compound & symmetry & case & functional & remark & result \\
\hline
Nb2IrAl3 & P63/mmc & (10-10) surface, 8.9 Å film & MS0 & - & work function 3.90 eV \\
Ba2SH2 & #164 & - & DFT-PBEsol & - & shear modulus (Hill average) 20.17 GPa; Young's modulus (Hill average) 51.27 GPa; elastic constant C11 62.84 GPa; elastic constant C12 21.99 GPa; elastic constant C13 25.85 GPa; elastic constant C33 62.66 GPa \\
Al4GaBa2Si3 & #115 & neutral gallium antisite on the silicon site (Ga_{Si}) (4-fold site), 40-atom cell, from the pure elements & DFT-HSE06 & doubtful: it includes the strain energy of another functional's geometry & formation energy -0.47 eV \\
USbAsO6 & #8 & - & rVV10+U & - & volume 15.0 Å³ per atom \\
yttrium disulfide & #2 & - & M06-SX & - & volume 23.1 Å³ per atom \\
TaTi2Si6 & #21 & hafnium at the tantalum position (Hf_{Ta}), 1 in 4 & rev-vdW-DF2 & - & density of states within about 0.4 eV of the Fermi level 0.341 states/eV per atom \\
HgMnK2Cl6 & #2 & (110) surface plane, 3.6 Å film & DFT-HSE06 & not the ground state & net magnetic moment 0.50 μB per atom \\
GaIr4Sc5 & #123 & (110) surface plane, 6.8 Å film & DFT (LDA) & - & work function 3.89 eV \\
Ta2HfSi2 & #127 & - & DFT-HSE06 & - & density of states within about 0.4 eV of the Fermi level 0.204 states/eV per atom \\
Rh3Ge2 & #164 & tin at the germanium position (Sn_{Ge}), 1 in 12 & optB86b-vdW & doubtful & density of states within about 0.4 eV of the Fermi level 0.324 states/eV per atom \\
Fe6MgP4 & #187 & - & DFT-HSE06 & doubtful: the average over energy may be far from the value at the Fermi level itself, and can even change the other way & density of states within about 0.4 eV of the Fermi level 0.317 states/eV per atom \\
AcCsTe2 & #166 & - & DFT-r2SCAN & - & volume 46.7 Å³ per atom \\
Cu2LiKCl4 & #23 & (001) surface plane, 8.0 Å film & DFT-r2SCAN & - & computed smallest direct gap 2.880 eV \\
IrTiGe & #62 & (010) surface plane, 3.9 Å film & DFT-r2SCAN & - & surface energy 1.79 J/m² \\
Sn2Zn2CaSr & #156 & scandium at the strontium position (Sc_{Sr}), 1 in 4 & DFT-r2SCAN & - & density of states within about 0.4 eV of the Fermi level 0.258 states/eV per atom \\
AcCsS2 & #160 & - & PET-MAD-S 1.6 (machine-learned potential) & - & volume 34.7 Å³ per atom \\
B5P2AsSb2 & #44 & silicon at the antimony position (Si_{Sb}) (site 1 of 2), 1 in 10 & DFT-PBEsol & - & computed widest gap near the Fermi level 0.332 eV; computed gap between filled and empty levels 0.000 eV \\
Cd3Mg2STe4 & #8 & (010) surface plane, 9.0 Å film & DFT-HSE06 & - & surface energy 0.28 J/m² \\
Sn3GeS4Se4 & Pm & sheet, 1 layer & r²SCAN+D3(BJ) & - & computed band gap 0.82 eV \\
orthorhombic potassium niobate & - & hafnium at the potassium position (Hf_{K}), 16.7% Hf & DFT-HSE06 & - & computed widest gap near the Fermi level 3.485 eV; computed gap between filled and empty levels 0.000 eV \\
In2AsSb & #1 & tin at the antimony position (Sn_{Sb}) (site 1 of 2), 1 in 8 & DFT-r2SCAN & - & substitution energy 1.06 eV \\
Be16PO15 & Cm & - & TPSS & - & largest spin moment on one atom 0.338 μB \\
HfFe2Si2 & #57 & (010) surface plane, 6.9 Å film & vdW-DF-C09 & doubtful & net magnetic moment 0.20 μB per atom \\
KZnP & P63/mmc & (11-20) surface, 10.1 Å film & DFT-r2SCAN & - & electron affinity 2.37 eV \\
BiPtSb & #198 & (001) surface plane, 9.9 Å film & DFT-r2SCAN & - & surface energy 0.67 J/m² \\
AuZr4N3 & #194 & carbon at the nitrogen position (C_{N}) (site 2 of 2), 1 in 18 & DFT-PBEsol & - & density of states within about 0.4 eV of the Fermi level 0.420 states/eV per atom \\
Al3In2N5 & #5 & (100) surface plane, 14.6 Å film & DFT-HSE06 & - & mean distance to the nearest neighbour 1.909 Å; distance between the film's outermost nuclei 14.28 Å; shortest distance between two atoms 1.764 Å \\
FeTi3N & #63 & phosphorus at the nitrogen position (P_{N}), 1 in 6 & DFT-r2SCAN & - & substitution energy 3.09 eV \\
Ho2SbO2 & #139 & (100) surface plane, 3.8 Å film & DFT-HSE06 & - & net magnetic moment 1.72 μB per atom \\
GaMnGe & #129 & aluminum at the germanium position (Al_{Ge}), 1 in 8 & r²SCAN+rVV10 & doubtful: it includes the strain energy of another functional's geometry & substitution energy -0.16 eV \\
Mo3B2 & #127 & rhodium at the molybdenum position (Rh_{Mo}) (6-fold site), 1 in 18 & DFT-PBEsol & - & density of states within about 0.4 eV of the Fermi level 0.513 states/eV per atom \\
Cd2Mg2Se3Te & #160 & (11-20) surface plane, 6.5 Å film & DFT-PBEsol & - & electron affinity 3.74 eV \\